{"compound": "hexagonal BiCu", "space_group": "P6_3/mmc", "system": "(11-20) face, 8.8 Å thick film", "method": "WC", "near-Fermi-level density of states (DOS, window half-width ≈ 0.2 eV) [states/eV per atom]": 0.353}
{"compound": "trigonal CrFeTe2", "space_group": "P-3m1", "method": "RPBE", "near-Fermi-level density of states (DOS, window half-width ≈ 0.2 eV) [states/eV per atom]": 0.447, "average vF [10⁵ m/s]": 3.995, "DOS spin polarization near EF [%]": 77.31, "maximum local spin moment [μ_B]": 2.887}
{"compound": "orthorhombic Si2TiV", "space_group": "Cmmm", "method": "GGA-PBE", "near-Fermi-level density of states (DOS, window half-width ≈ 0.2 eV) [states/eV per atom]": 0.623}
{"compound": "rhombohedral CdMnSSe", "space_group": "R3m", "method": "DFT-LDA", "remark": "not the ground state; doubtful", "near-Fermi-level density of states (DOS, window half-width ≈ 0.2 eV) [states/eV per atom]": 0.145, "DOS spin polarization near EF [%]": 59.79}
{"compound": "cubic CaCd3", "space_group": "Pm-3m", "system": "(111) face, 13.2 Å thick film", "method": "GGA-PBE", "remark": "doubtful", "near-Fermi-level density of states (DOS, window half-width ≈ 0.2 eV) [states/eV per atom]": 0.518}
{"compound": "tetragonal AsFeNa", "space_group": "P4/nmm", "system": "(100) face, 9.7 Å thick film", "method": "r²SCAN", "remark": "doubtful", "near-Fermi-level density of states (DOS, window half-width ≈ 0.2 eV) [states/eV per atom]": 0.763}
{"compound": "monoclinic Al4Mg", "space_group": "C2/m", "system": "(001) face, 12.5 Å thick film", "method": "GGA-PBEsol", "near-Fermi-level density of states (DOS, window half-width ≈ 0.2 eV) [states/eV per atom]": 0.407}
{"compound": "orthorhombic Mo2W", "space_group": "Fmmm", "method": "DFT-LDA", "near-Fermi-level density of states (DOS, window half-width ≈ 0.2 eV) [states/eV per atom]": 0.609, "average vF [10⁵ m/s]": 7.128}